Computed values

When a Tc dopant on a Ti site in tetragonal strontium titanium oxide (I4/mcm, tetragonal) (charge +2, spin 1/2, about C1 symmetry, nucleus: Sr with 12 O at 2.65 to 2.87 Å, 3.42 Å from the atom with the most spin) is calculated with DD-PBE0 on HSE06 geometries (remark: some of the distortion may be the host's own; the isotropic part lacks core polarization), the isotropic ⁸⁷Sr hyperfine coupling constant is -0.78 MHz and the ⁸⁷Sr anisotropic hyperfine coupling b (A∥ = a + 2b) is -0.17 MHz.